Simulation summary

PBE0-D3(BJ)/SMD//B3LYP-D4 run on water attack on cluster-modeled InP (In(OH)2(H2O)-PH2) with In-P bond rupture in aqueous solution, hydrolytic cleavage in neat water with 6 additional explicit waters (remark: this method missed its lab check; includes the metal's uptake of water; the metal may hold too few waters) finished: ΔG_RC relative to isolated reactants (T = 25 °C) = -24.1 kJ/mol, relative Gibbs free energy of transition state 1 (H transfer, 25 °C, separated reactants = 0) = 55.2 kJ/mol, G(intermediate) − G(separated reactants) at 25 °C (bond intact, no new metal-bound group other than water) = 13.3 kJ/mol, G_rel of the product complex (25 °C, reference: infinitely separated reactants) = 16.5 kJ/mol
r²SCAN run on In-Ga-Zn oxide (amorphous, 2:3:1 metal atomic ratio), O atom (bonded to 2 In and 1 Zn; 2.91 Å from the defect) at an O vacancy with one H 2.6 Å away (charge -1; as H on metal; the missing O was bonded to 3 In; the metals nearest to the vacant site are In at 1.5 Å, In at 2.0 Å, In at 2.3 Å, Ga at 3.1 Å and Zn at 3.2 Å) (remark: such values missed their lab check; a learned potential made the glass; metals trap two of the electrons, and in HSE06 such forms are almost never as stable as charge +1) finished: ¹⁷O quadrupole coupling constant (C_Q) = 5.14 MHz, asymmetry parameter of the nuclear quadrupole interaction = 0.80
one-shot HSE06 on r2SCAN+rVV10 orbitals and geometries run on unsupported w-AlN(0001) film (P6_3mc, 7 cation layers), 2×2 supercell, 3 × (OH⁻ on the +P face, H⁺ on the −P face), 1 Lu_Al per 33 Å² cell in the middle layers (remark: not checked against measurements) finished: solution energy (taking up rock-salt LuN and giving off wurtzite AlN) = 2.093 eV per Lu
TASK run on Ge on Si's site near the interface of SiO2 on Si0.75Ge0.25(001) strained to Si, distance to interface 1 = 2.2 Å, in a-SiO2, O coordination number 4 (remark: one site in one model; shallow levels aren't counted) finished: q (E_VBM ≤ E_F ≤ E_CBM, Si0.75Ge0.25) = 0.00 e
RPBE//rev-vdW-DF2 run on Si2H6/TaSi2(10-12) (Si termination, N(CH3)2 precoverage 3.9 nm⁻²), simulation cell of 1.53 nm² in the surface plane (remark: the same calculation in rev-vdW-DF2 missed its lab check on clean surfaces; an adsorbed state may be short-lived; an adsorbate has partly split; it may split as it lands; it binds differently on the clean surface) finished: E_ads − E_ads(clean surface), positive if weaker = 0.66 eV
RPBE ΔSCF on r2SCAN+rVV10 geometries run on bare Ti(0001), Cl atom (in Cl4Mo; bonded to Mo, and to 3 Ti of the surface; one of 3 alike) of the adsorbed product of the step MoCl5 → MoCl4* + Cl*, coverage 0.84 per nm² (remark: not checked against measurements; the product may have lower forms) finished: Cl 2p3/2 BE shift (after adding the work function of the surface without adsorbates, reference: Cl attached to H in HCl vapor) = -3.07 eV
ωB97M(2) with measured sublimation enthalpies and rev-vdW-DF2's formation energy of the solid run on reaction 2 Ni(CH2CHCH2)Cp(g) + 7 [Al(CH3)2Cl]2(g) + 17/2 H2(g) → Ni2Al3(s) + 2 Al(CH2CHCH2)(CH3)2(g) + 2 AlCp(g) + 7 Al(CH3)Cl2(g) + 17 CH4(g) (remark: the same calculation in ωB97M-V missed its lab check) finished: change in enthalpy on reaction, ΔH, at 298 K = 0.42 eV
r2SCAN on r2SCAN+rVV10 geometries run on amorphous SnO2, one H2 molecule, at one cell's lowest site, centred 2.7 Å from the nearest atom of the undisturbed glass, closest contact H to O 2.45 Å (remark: not checked against measurements; a learned potential made the glass; for the intact gas, which may also react with the glass) finished: E_sol (vs. free gas, < 0 if bound) = -0.02 eV
r²SCAN run on interstitial Ru in amorphous MgAl2O4, total cell charge +2, mean over cells of the lowest-energy site (remark: a learned potential made the glass) finished: Q_B(Ru) = 0.98 e, total spin magnetic moment = 1 Bohr magnetons
rev-vdW-DF2 run on surface step Ni(CH2CHCH2)* + O* → Ni(CH2CHCH)* + OH* on the (111) face of nickel finished: carbon-hydrogen distance in the activated complex (bond being broken) = 1.44 Å, H···O distance in the TS geometry (bond making) = 1.26 Å, magnitude of the imaginary frequency at the transition state in the rigid-slab approximation = 1567 1/cm, net Bader charge of the adsorbate at the transition state = -0.89 e, ZPE(TS) − ZPE(reactant state) = -0.21 eV
HISS run on MgO, scandium at the magnesium position (Sc(Mg)), net spin moment: 0 μB for charge +1, 1 μB for charge 0 (remark: such values missed their lab check) finished: relaxation energy in charge state +1, from the equilibrium geometry of charge state 0 = 1.37 eV, electron–phonon coupling strength (Huang–Rhys factor) in charge state +1, from the geometry of charge state 0 = 17, ħω_eff, charge state q = +1, along the +1/0 configuration coordinate = 78 meV, relaxation energy in charge state 0, from the equilibrium geometry of charge state +1 = 1.38 eV, electron–phonon coupling strength (Huang–Rhys factor) in charge state 0, from the geometry of charge state +1 = 17, ħω_eff, charge state q = 0, along the +1/0 configuration coordinate = 77 meV
PBEsol ΔSCF on r2SCAN+rVV10 geometries run on hydroxylated wurtzite ZnO(0001) (5.6 bridging OH/nm²), surface Zn atom (bonded to 4 O; 1.3 Å below the adsorbate-free surface's top heavy atom; one of 3 alike) beside intact adsorbed SiHCl3, coverage = 0.92/nm2 (remark: its lab check passed, but had no case like this; the slab has an unscreened polarization field; the slab's own field lowers the top's lines by roughly 0.2 eV against the substrate's; its calibration, in a metal, may not carry over; at best metastable, as a reacted form is lower; a bond of the surface opens) finished: Zn 2p3/2 BE (vs. E_vac of the adsorbate-free surface, one-point calibration to experiment) = 1024.63 eV
RPBE run on single sulfur atom on the (100) face of tantalum (remark: the same calculation in r2SCAN+rVV10 missed its lab check on barriers) finished: lowest hopping diffusion barrier = 1.158 eV
LAK with a full core hole on r2SCAN geometries run on amorphous In-Ga-Zn oxide (In:Ga:Zn = 2:1:3), O atom (neighbours Zn at 2.04 Å (which has 5 O), In at 2.07 Å (4 O), In at 2.12 Å (5 O), Zn at 2.14 Å (5 O); 2.73 Å from the defect) at an O vacancy (charge 0; the missing O was bonded to 2 In and 1 Zn; nearest metals In at 1.7 Å, In at 2.2 Å, Zn at 2.4 Å, In at 3.0 Å and In at 3.1 Å) (remark: such values missed their lab check; a learned potential made the glass) finished: O K-edge absorption onset shift relative to the same atom without the defect = -0.55 eV, O K-edge absorption centroid shift relative to the same atom without the defect = 0.04 eV
LAK on r2SCAN geometries run on amorphous Ga2O3, O atom (bonded to 3 Ga; 3.24 Å from the defect) at an O vacancy holding two H (charge +2; as one H on metal and a hydroxyl; the missing O was bonded to 3 Ga; nearest metals Ga at 1.7 Å, Ga at 2.1 Å, Ga at 2.9 Å, Ga at 3.3 Å and Ga at 3.4 Å) (remark: such values missed their lab check; a learned potential made the glass) finished: ¹⁷O quadrupole coupling constant (C_Q) = 5.27 MHz
DD-RSH-CAM run on Mg3CdTe4 [No. 215], aluminum at the cadmium position (Al(Cd)), atomically ordered alloy (remark: this method missed its lab check) finished: highest thermodynamically stable charge state = 1 e, lowest thermodynamically stable charge state = -1 e
HSE run on Ga on As's site near the interface of HfO2 on GaAs(110), 3.1 Å into the GaAs from interface 1, the upper (110) face of GaAs against HfO2, at a site bonded to 4 Ga, Fermi level at the VBM of GaAs, against α-Ga and grey As (remark: one site in one model; includes a wider rearrangement of the stack; not converged with the cell's size; a hybrid's energy for a metal is a doubtful reference; not checked against measurements) finished: formation energy (q = +2) = 1.75 eV
LAK with a full core hole on r2SCAN geometries run on amorphous ternary oxide containing indium and gallium in a mole ratio of 1 to 1, O atom (neighbours Ga at 1.91 Å (which has 4 O), Ga at 1.97 Å (5 O), In at 2.11 Å (5 O)), undefected host, quenched structure no. 7, broadening width 1 eV, energies corrected to reproduce the experimental peak in ZnO (remark: not checked against measurements; a learned potential made the glass) finished: maximum cross-section σ_max of the 1st of 4 O K-edge absorption peaks = 1.21 Mb, O K-edge XANES peak height (absolute cross section, 2nd of 4 peaks) = 0.70 Mb, O K-edge absorption cross section at the 3rd of 4 peaks = 0.74 Mb, O K-edge absorption cross section at the 4th of 4 peaks = 0.42 Mb
PBEsol ΔSCF on r2SCAN+rVV10 geometries run on Si(100)-(2×1) with the dangling bond of every dimer atom saturated by one F, Cl atom (bonded to Al; Cl-Al 2.12 Å; one of 2 alike) of intact adsorbed AlCl3, coverage = 0.85/nm2 (remark: its lab check passed, but had no case like this; at best metastable, as a reacted form is lower) finished: Cl 2p3/2 BE (vs. E_vac of the adsorbate-free surface, one-point calibration to experiment) = 204.91 eV
r²SCAN run on NbN [P-6m2], interstitial Cl, most stable site, Cl takes a site of N and pushes that atom out, Cl next to 6 Nb and 9 N, host N displaced off the lattice sites finished: shortest Cl-Nb interatomic distance = 2.38 Å, shortest Cl-N interatomic distance = 2.94 Å, d(Cl–V_N) with the vacancy at the nearest ideal N site = 0.04 Å
PBEsol ΔSCF on r2SCAN+rVV10 geometries run on OH-terminated anatase TiO2(001) (4.7 terminal OH nm⁻²), N atom (in C8H25N4Ti; bonded to H, 2 C and Ti; donating an H bond to O) of reacted Ti(NMe2)4 (turned into C8H25N4Ti (with H from the slab, on O)), coverage = 0.78/nm2 (remark: its lab check passed, but had no case like this; the real surface's full reconstruction is left out; other products may be lower) finished: N 1s BE (vs. E_vac of the adsorbate-free surface, one-point calibration to experiment) = 405.63 eV
r2SCAN+rVV10 run on a-SiO2 with 4.1 OH/nm², etch step (*O)2Si(OH)2 + HF(g) + HF(g) → (*O)2SiF(OH) + HF(g) + H2O(g) (HF replacing OH, with a second HF as the proton's relay), Si site, starting Si-O bonds (Å): 1.60, 1.63, 1.64, 1.64, cell 1.45 nm² (remark: not checked against measurements; one patch of a glass that a learned potential made; one site of one small amorphous model; the surface is metastable, as it has a lower form) finished: E_ads of both molecules together before reaction (negative if bound) = -1.33 eV, E_rxn, isolated reactants to isolated products = -0.23 eV, ΔE (separated reactants → separated products, best site) = -0.31 eV, reaction energy with products still adsorbed, relative to the separated reactants = -1.13 eV, total desorption energy of both gaseous products = 0.91 eV
r2SCAN ΔSCF on r2SCAN+rVV10 geometries run on clean diamond C(100)(2×1), symmetric-dimer reconstruction, O atom (bonded to H and C; donating an H bond to O) of intact adsorbed acetylacetone (enol), coverage = 0.99/nm2 (remark: not checked against measurements; at best metastable, as a reacted form is lower) finished: core-electron binding-energy shift of O 1s relative to O bonded to H and C in Hacac vapour = -1.27 eV, initial-state part of the O 1s shift (relative to O bonded to H and C in gaseous Hacac) = -0.21 eV, final-state (screening) part of the O 1s shift (relative to O bonded to H and C in gaseous Hacac) = -1.06 eV
RPBE run on the CsCl-type IrAl(110) / 7 atomic planes of N-terminated rock-salt TaN(111) / CsCl-type IrAl(110) junction, listed from the bottom up, matched at 8:12:8 surface cells, strained by up to 3.2%, each crystal's close-packed rows turned from the last one's by 7° then 7° (remark: the same calculation in r2SCAN missed its lab check; an idealized interface; a layer is distorted or partly rebuilt; counted to the lower form of the bare face) finished: work of adhesion at the bottom IrAl/TaN interface = 1.01 J/m^2, W_ad (TaN/upper IrAl) = 0.84 J/m^2
HSE run on baddeleyite (ZrO2), germanium at the zirconium position neighboring a vacant oxygen site (Ge(Zr)–Va(O)), charge +1, spin 1/2, on the O site with 3 Zr at a mean 2.09 Å, about C1 symmetry, nucleus: Zr with 7 O at 2.06 to 2.28 Å, 3.72 Å from the atom with the most spin (remark: this charge is never the stable one; the isotropic part is numerically unsure by about 3 MHz; the isotropic part lacks core polarization) finished: ⁹¹Zr Fermi contact term A_iso = -4.30 MHz
r2SCAN ΔSCF on r2SCAN+rVV10 geometries run on bare GaAs (110) substrate, Al atom (bonded to 3 C, and to As of the surface) of intact adsorbed AlMe3, coverage = 0.74/nm2 (remark: not checked against measurements) finished: Al 2p3/2 chemical shift referenced to Al bonded to 3 C in trimethylaluminum (TMA) vapor = -1.17 eV, initial-state Al 2p3/2 binding energy shift vs. Al bonded to 3 C in gas-phase AlMe3 = 1.15 eV, final-state term of the Al 2p3/2 CLS (total minus initial-state part) relative to Al bonded to 3 C in gaseous AlMe3 = -2.32 eV
HSE06 on r2SCAN geometries run on In-Ga-Zn oxide (amorphous, 3:1:1 metal atomic ratio), In atom (bonded to 5 O; 2.83 Å from the defect) at an O vacancy (charge 0; the missing O was bonded to 4 In; nearest metals In at 1.9 Å, In at 2.3 Å, In at 2.6 Å, In at 2.6 Å and In at 2.8 Å) (remark: such values missed their lab check, which had only other elements; a learned potential made the glass; it may ionize in a larger cell) finished: ¹¹⁵In C_Q = -251 MHz
DD-r2SCAN run on bixbyite In2O3 [Ia-3], Re on In's site, on the In site with 6 O neighbours at a mean 2.19 Å, net spin 1 μB at charge +3 and 2 μB at charge +2 (remark: the host also self-traps holes; from an extrapolated curve; such barriers missed their lab check, and real ones can be far lower) finished: classical h⁺ capture barrier (CCD curve crossing, q_initial = +2) = 0.18 eV
PBEsol on r2SCAN geometries run on Pd2Si [No. 189], Al solute, element-rich limits at μ_i = μ_i(pure element) or where a vacancy formation energy reaches zero, other compounds neglected (remark: the same calculation in r2SCAN missed its lab check) finished: Pd-rich equilibrium activation enthalpy of diffusion via V_Pd, with its most stable site as the zero of energy = 5.78 eV, activation energy for Pd-vacancy-mediated diffusion at equilibrium under Si-rich conditions, referenced to the most stable site = 1.69 eV
r2SCAN+rVV10 run on a 4-atom In cluster on bare cubic TaN(100), distorted, lowest form found, unreacted with the surface (remark: this method missed its lab check; the slab's magnetism may be an artefact; a cluster changed between flat and heaped in this method; the heaped form may be barely stable, or a saddle; a soft, vacancy-free slab, unlike the real crystal) finished: average adatom–adatom binding energy per atom of the cluster, isolated-adatom reference (positive = attractive) = 0.22 eV, dissociation energy for loss of one atom as an isolated adatom = 0.17 eV, mean adsorption energy per atom relative to free atoms (positive = exothermic) = 2.68 eV, energy cost of dividing into two surface-bound clusters with 2 and 2 atoms = 0.32 eV
r²SCAN run on Al at the Mo(110)/TaN(0001) coincidence interface with N-terminated WC-type TaN, solute occupying an Mo site 3.1 Å from the interface plane, one per 1.05 nm², surface cells matched 15:14, rotated by 0.4°, TaN strained 1.4% and -0.7% (remark: not checked against measurements; an idealized interface, with no sites tried inside the TaN) finished: E_seg relative to a substitutional site in bulk Mo (negative if bound) = -0.11 eV
r²SCAN run on O vacancy with 2 H atoms added near the interface between SiO2 and the polar faces of GaN, depth 1.4 Å in a-SiO2 from interface 2 with the N face (000-1) of GaN (remark: one site in one model; a metastable level in HSE06; includes a wider rearrangement of the stack; the same calculation in HSE06 missed its lab check) finished: E_t − E_v (+2/+1), GaN = 2.25 eV